crystal & symmetry & case & functional & remark & average electron effective mass [m_e] \\
\hline
LuScCu2O2Se2 & P4mm & -3% uniaxial strain along [110] & r2SCAN & - & 1.19 \\
monoclinic C2H6N4Se2 & P21/c & - & r2SCAN+D3(BJ)-ATM & doubtful & 4.01 \\
rhombohedral Zn2HgBeSe4 & R3m & +3% strain applied along the [0001] axis & r2SCAN & - & 0.10 \\
tetragonal C6H8FNSe2 & P41 & - & rVV10 & - & 2.95 \\
chalcopyrite GaAgS2 & I-42d & (100) biaxial strain, ε = +1.6% & SG4 & - & 0.14 \\
Bi2WO6 & Aea2 & -1.5% biaxial strain in the (001) plane & HSE06 & - & 1.36 \\
tetragonal Ti2SiGeO8 & I-4m2 & fixed Zr2SiGeO8 cell & PBEsol+U & - & 3.56 \\
ilmenite-type SnZnO3 & - & -1% strain applied along the [0001] axis & TASK & - & 0.26 \\
orthorhombic ZnCs2ClI3 & Immm & fixed Cs2CdClI3 cell & rSCAN & - & 0.51 \\
C16H6F4N2O2 & P21/c & at 6 GPa & r2SCAN+D3(BJ)-ATM & doubtful & 3.91 \\
rhombohedral ScY3O6 & R3 & +1.6% axial strain along [0001] at fixed cross-section & PBEsol & doubtful & 1.69 \\
orthorhombic BTe & Fmm2 & sheared by +3.38% between the [010] and [100] axes & rev-vdW-DF2 & doubtful & 0.30 \\
rhombohedral Zn5Be2S7 & R3m & (0001) biaxial strain, ε = +1% & r2SCAN & - & 0.26 \\
trigonal TiCdInCl6 & P312 & - & TASK & doubtful & 2.66 \\
monoclinic AuNCO & Pm & - & optB88-vdW & - & 0.62 \\
triclinic CH3F2NOS & P-1 & - & mBEEF & - & 1.11 \\
rhombohedral PdBa2Se & R-3m & - & LDA & doubtful & 0.22 \\
In3Ga2AlP6 & Pm & +6.75% shear strain between [010] and [100] & rSCAN & doubtful & 0.20 \\
trigonal Al2ZnS4 & P-3m1 & - & HSE06+D3 & - & 0.55 \\
ScAl5B2N8 & P3m1 & - & HSE06 & - & 0.85 \\
monoclinic Si2C3 & C2/m & - & r2SCAN & - & 0.56 \\
rhombohedral AgRuF6 & R-3 & +2.4% axial strain along [0001] at fixed cross-section & r2SCAN & doubtful & 2.07 \\
C2H6Br5SeTa & Cmc21 & +1.6% biaxial strain in the (100) plane, other dimensions held & r2SCAN+D3(BJ) & doubtful & 4.12 \\
orthorhombic CoAsO4 & Pnc2 & - & rev-vdW-DF2 & doubtful: two programs disagree under rev-vdW-DF2 & 1.21 \\